[PBEsol on HSE06 geometries] 4H-carborundum (P6₃mc), phosphorus–boron defect pair (P(C)–B(C)), 4H polytype, charge +1, spin 1/2, on the quasi-cubic site of C and the quasi-cubic site of C, about C1 symmetry, nucleus: Si with 2 C at 1.84 to 1.85 Å, 1 B at 1.93 Å and 1 P at 2.17 Å, 1.93 Å from the atom with the most spin (remark: the isotropic part lacks core polarization): A_iso(²⁹Si) = -16.8 MHz, anisotropic HF interaction constant b for ²⁹Si (defined by A∥ = a + 2b) = -6.01 MHz